## Ta2Mo2SeTe7 (Pm), +2.25% biaxial strain in the (001) plane
r2SCAN+rVV10 results
maximum distance from Te to its first-shell neighbors: 2.897 Å
strain perpendicular to the (001) plane: -2.150 %

## Cd2Zn6S6TeSe (Pm), +1% biaxial strain in the (100) plane
PBEsol results
maximum distance from Te to its first-shell neighbors: 2.600 Å
strain perpendicular to the (100) plane: -0.852 %

## Ge3Sc2Se3Te3 (C2/m), at 1 GPa
PBE results
maximum distance from Te to its first-shell neighbors: 3.013 Å
ΔV/V: -1.980 %

## Sb2Te3 (diantimony tritelluride) (Pnma), under biaxial strain of +1% in the (100) plane
PBE+D3(BJ) results
maximum distance from Te to its first-shell neighbors: 3.307 Å
strain perpendicular to the (100) plane: -1.087 %

## MoTe2 (P21/m), -1% uniaxial strain along [010]
r2SCAN+D3(BJ) results
maximum distance from Te to its first-shell neighbors: 2.825 Å
average transverse strain: 0.557 %

## ordered SnS0.25Se0.375Te0.375 (Pmm2), under biaxial strain of -2% in the (010) plane
PBE results
maximum distance from Te to its first-shell neighbors: 3.233 Å
strain perpendicular to the (010) plane: 1.293 %

## Bi1 Ta1 Te4 (Pmn21)
PBE+D3(BJ) results
maximum distance from Te to its first-shell neighbors: 3.115 Å

## Hg2 Te3 Zn1 (Imm2), -0.75% uniaxial deformation along [100]
PBE results
maximum distance from Te to its first-shell neighbors: 2.877 Å
average transverse strain: 0.227 %